DFT results

Compound	Symmetry	Functional	Remark	Result
triclinic Cl8 H2 K1 V1	P-1	r2SCAN+rVV10	-	CBM effective mass 5.80 mₑ
monoclinic Ge1 S1 Te2 Y4	P2/m	r2SCAN+rVV10	-	46 component of the elastic stiffness tensor in Voigt notation 21.9 GPa
rhombohedral N1 Sc2 Y1	R-3m	DFT-r2SCAN	metallic, and in good metals electrons carry most of the heat	carrier thermal conductivity LσT at 300 K calculated with PBEsol 5.4 W/(m·K); B/G 2.11; longitudinal wave velocity 5.58 km s⁻¹; S-wave velocity V_S 3.01 km s⁻¹; average acoustic velocity 3.36 km s⁻¹; Debye characteristic temperature 369 K; lower limit of lattice thermal conductivity 0.88 W/(m·K)
tetragonal Co2 Ga2 Ir1 Mn2 Pt1	P-4m2	DFT-r2SCAN	-	absolute local spin moment on Mn including SOC 3.46 Bohr magnetons; absolute local spin moment on Co including SOC 1.40 Bohr magnetons; absolute local spin moment on Pt including SOC 0.18 Bohr magnetons; total spin magnetic moment with spin-orbit coupling 9.50 μB per formula unit
Cs2Rh2NpS6	C2/m	r2SCAN+rVV10	-	first-neighbor distance r(Rh–S) 2.40 Å; first-neighbor distance r(Np–S) 2.67 Å; first-neighbor distance r(Cs–S) 3.37 Å
monoclinic Au1 S2 Sc1	C2/c	DFT-r2SCAN	-	energy above the convex hull 43 meV atom⁻¹; cohesive energy per atom 4.71 eV per atom; calculated density 5.83 g/cc; formation energy E_f calculated with spin–orbit coupling (SOC) -1.361 eV per atom
tetragonal Pd1 Ru5 V4	P4/mmm	r2SCAN + spin-orbit coupling	-	m_orb(Pd) for M ∥ c 0.005 Bohr magnetons; orbital moment μ_L of Pd for spins parallel to the a axis 0.006 Bohr magnetons
tetragonal C1 In1 Sc2 V1	P4/mmm	DFT-r2SCAN	-	R(450 nm) 48 %; R(550 nm) 48 %; R(633 nm) 47 %; R(650 nm) 47 %
tetragonal Al1 Mn1 Si1	I4mm	DFT-HSE06	-	computed energy gap 2.0 eV
hexagonal Ag1 Eu1 Sb1	P63/mmc	r2SCAN+rVV10	-	first-neighbor distance r(Ag–Sb) 2.74 Å; first-neighbor distance r(Eu–Ag) 3.41 Å
Ba3Ag4Zn4	Immm	DFT-r2SCAN	-	11 component of the elastic stiffness tensor in Voigt notation 46.5 GPa; 12 component of the elastic stiffness tensor in Voigt notation 25.3 GPa; 13 component of the elastic stiffness tensor in Voigt notation 37.0 GPa; 22 component of the elastic stiffness tensor in Voigt notation 58.5 GPa; 23 component of the elastic stiffness tensor in Voigt notation 40.4 GPa; 33 component of the elastic stiffness tensor in Voigt notation 54.3 GPa
tetragonal Fe7 Ge1	I4/mmm	DFT-r2SCAN	-	NN Fe–Fe separation 2.49 Å; first-neighbor distance r(Fe–Ge) 2.49 Å
tetragonal Y1 Zn8	I4/mmm	DFT-r2SCAN	-	colour parameter L* 88; CIE 1976 a* coordinate 4; color parameter b* 0.00; CIELAB chroma C* 4
MgTi2Fe8Ga	R3m	DFT-r2SCAN	-	G-modulus 81.5 GPa; tensile modulus 197 GPa; Poisson ratio 0.21; calculated density 6.74 g/cc; bulk modulus of elasticity 112 GPa; A_U 0.16
monoclinic Ge1 La8 Sn2	C2/m	DFT-r2SCAN	-	E_f -0.5 eV per atom
hexagonal Hf2 Ni1 P2	P63/mmc	DFT-r2SCAN	-	Hf 5d projected DOS at the Fermi level (states/eV per Hf atom) 0.26; Ni 3d projected DOS at the Fermi level (states/eV per Ni atom) 0.075; P 3p projected DOS at the Fermi level (states/eV per P atom) 0.029
orthorhombic Ga1 Nb1 Zn1	Amm2	DFT-r2SCAN	-	imaginary part of the interband dielectric function at 0.5 eV 52; imaginary part of the interband dielectric function at 0.75 eV 42; imaginary part of the interband dielectric function at 1 eV 39; imaginary part of the interband dielectric function at 1.25 eV 30; imaginary part of the interband dielectric function at 1.5 eV 26; imaginary part of the interband dielectric function at 2 eV 24
orthorhombic Mg1 S4 Sc2	Pnma	DFT-r2SCAN	-	first-neighbor distance r(Mg–S) 2.37 Å; first-neighbor distance r(Sc–S) 2.52 Å
triclinic C18H20N4O8	P-1	r2SCAN+rVV10	-	E_f -0.4 eV per atom
orthorhombic Nb1 Si1	Pnma	DFT-r2SCAN	-	NN Si–Si separation 2.41 Å; first-neighbor distance r(Nb–Si) 2.61 Å
tetragonal O7 Pa2 Rb2 Sr1	I4/mmm	r2SCAN shifted to the HSE06 gap	-	ordinary index n_o at 589 nm (E ⊥ c) 1.85; refractive index along the c axis at 589 nm 1.91
Ba2PdZn6Al	R-3m	DFT-r2SCAN	-	electric field gradient V_zz at Al 0.88 ×10²¹ V/m²; asymmetry parameter of the electric field gradient at Al 0.00; abs(C_Q) for Al 3.13 MHz; highest nuclear quadrupole resonance frequency of aluminum 0.939 MHz
Mg2Ni	I4/mcm	DFT-r2SCAN	-	Ni 3d PDOS per atom integrated over occupied states 9.1; barycentre of the filled part of the Ni 3d band referenced to the Fermi energy -1.56 eV
orthorhombic La1 Mg2 Pt1	Cmcm	DFT-r2SCAN	-	E_f -0.8 eV per atom